| Compound | Case | Theory | Calculated E_g [eV] |
|---|---|---|---|
| Fe2Ni | (10-10) surface slab, ~10 Å thick ({211} of the parent cubic lattice), outermost Fe replaced by Al | GGA-PBE | 0.00 |